## Al$_{3}$B$_{3}$As$_{4}$Sb$_{2}$ [P3m1, no. 156], (0001) plane strained biaxially by +1.5%, remaining dimensions unchanged
SevenNet-l3i5+D3(BJ) (machine-learned potential) results
lowest optical phonon at the zone centre (negative if imaginary): 34.54 cm⁻¹